Calculated properties

compound & space group & case & theory & remark & result & experimental value \\
\hline
ZrSi$_2$O$_6$ & #21 & under biaxial strain of -3% in the (100) plane & rigid-ion Morse (force field) & - & average volume per atom 17.2 Å³/atom & - \\
layered perovskite Sr2RuO4 & I4/mmm & -1.6% biaxial strain in the (001) plane & PBE & - & lattice strain Δd/d$_0$ of the (001) planes 1.018 % & - \\
CrTiCAs & #160 & - & SevenNet-l3i5 (machine-learned potential) & - & average volume per atom 12.2 Å³/atom & - \\
rutile germanium dioxide & #136 & +2.25% [100]/[001] shear strain & PBEsol & - & average nearest-neighbor distance 1.874 Å; min. O–1NN distance 1.874 Å; distance from oxygen to the furthest atom in its first coordination sphere 1.916 Å & - \\
ordered Mg$_{0.5}$Zn$_{0.5}$Br$_2$ & #10 & - & PBE+D3(BJ) & without LO-TO splitting & highest Γ-point phonon frequency 284 cm-1 & - \\
TiMo$_3$CN$_3$ & #156 & - & MS2 & - & electronic density of states near the Fermi level (within about 0.2 eV) 0.311 states/eV per atom & - \\
zinc oxide (ZnO) & - & ultrathin sheet & PBE & - & calculated band gap E$_g$ 0.67 eV & - \\
Pb2ZrTiO6 & P4/mmm & started as Pmmm & r2SCAN & - & heat of formation -2.62 eV per atom & - \\
ordered Sn$_{0.75}$Si$_{0.25}$Te$_2$ & #164 & - & revPBE+D3(BJ) & - & electronic density of states near the Fermi level (within about 0.4 eV) 0.528 states/eV per atom & - \\
KLiVF$_6$ & #216 & - & PET-OMat-S (machine-learned potential) & without LO-TO splitting & highest Γ-point phonon frequency 571 cm-1 & - \\
NiAs-type PtSb & #194 & - & LDA & - & calculated band gap E$_g$ 0.00 eV & band gap 0 eV (B8_1, a metal, no gap) \\
Lu$_2$GaScO$_6$ & #187 & +4.5% [11$\bar{2}$0]/[1$\bar{1}$00] shear strain & LDA & - & average nearest-neighbor distance 2.006 Å; min. Sc–1NN distance 1.984 Å; distance from scandium to the furthest atom in its first coordination sphere 2.050 Å & - \\
ZrSiC$_2$ & #186 & under biaxial strain of +0.75% in the (0001) plane & GLLB-SC & - & hole effective mass (harmonic mean over directions) 0.905 m0 & - \\
La$_2$Ni$_4$Zn$_3$Ge$_3$ & #191 & under biaxial strain of -2.4% in the (0001) plane & SevenNet-0 (machine-learned potential) & - & E$_{strain}$ 9.756 meV per atom; mean in-plane stress (negative in compression) -4.001 GPa & - \\
C3Si & P-4m2 & +2% biaxial strain in the (001) plane, other dimensions held & RPBE & - & total (electronic + ionic) dielectric constant 8.8 & - \\
ordered Hf$_{0.5}$Ti$_{0.5}$Si$_2$ & #22 & under uniaxial strain of +2% in the [001] direction & PBE & - & distance from silicon to the furthest atom in its first coordination sphere 3.328 Å; average lateral strain -0.299 % & - \\